Simulation summary

r²SCAN+rVV10 with HSE06 band edges run on GaSb(110) (F-43m)/ZnSnSb2(110) (I-42d) stack finished: band offset VBM(film) − VBM(substrate) = -0.0591 eV, band offset CBM(film) − CBM(substrate) = 0.193 eV
r²SCAN+rVV10 run on MgBr2(0001) (P-3m1)/MoTe2(0001) (P63/mmc) interface finished: work of separation = 0.223 J m⁻², shortest interfacial contact distance = 3.77 Å, interfacial dipole = -0.112 eV
r²SCAN+rVV10 with HSE06 band edges run on Co(10-11) (P63/mmc)/MgTiO3(0001) (R-3), fit 2 (remark: this method failed a lab check: a barrier's change between two metals on one substrate) finished: n-type barrier height = 1.10 eV, p-type barrier height = 4.17 eV
r²SCAN run on Ba(BF4)2 (Pnn2) finished: magnetization M = 0.00 μB/atom
r²SCAN run on PdSi on InAs(001) finished: interface energy per unit area = 0.637 J m⁻²
r²SCAN+rVV10 run on bilayer with MoSe2 on top of PtSSe finished: binding energy E_b = 16.0 meV Å⁻², interlayer distance = 3.52 Å, interfacial dipole = -0.0445 eV
HSE06 with spin–orbit coupling run on InGaAs (In fraction 0.375)/InGaAs (In fraction 0.25) interface grown on In0.25Al0.75As(001) finished: band offset CBM(second layer) − CBM(first layer) = 0.0687 eV, band offset VBM(first layer) − VBM(second layer) = 0.0276 eV, computed bandgap of the first layer = 0.764 eV, computed bandgap of the second layer = 0.860 eV
r²SCAN run on RaLaFe2O5 (#55) finished: ΔH_f = -2.42 eV/atom
DD-r²SCANH with spin-orbit coupling run on Li7CuTe2O10 (#2) finished: excess of the smallest direct bandgap over the fundamental bandgap at the DD-r2SCANH level = 0.11 eV
r²SCAN+rVV10 run on ZnTe(110) (F-43m)/ZrO2(110) (Fm-3m) interface finished: work of separation = 0.750 J m⁻², shortest interfacial contact distance = 1.86 Å, interfacial dipole = 1.42 eV
r²SCAN+rVV10 run on V(110) deposited on HfO2(001) (baddeleyite type) finished: interfacial distance = 1.30 Å
r²SCAN+rVV10 run on BaSe(100) (Fm-3m)/CdS(10-10) (P63mc) interface finished: work of separation = 0.528 J m⁻², shortest interfacial contact distance = 2.65 Å, interfacial dipole = -1.44 eV